## Cd<sub>3</sub>Sb<sub>2</sub> in Pn-3m, #224
GGA-PBE results
mean atomic volume: 32.3 Å^3/atom

## NbMoS<sub>4</sub> in P-3m1, #164, +0.8% (0001) biaxial strain
r²SCAN+D3(BJ) results
mean atomic volume: 18.9 Å^3/atom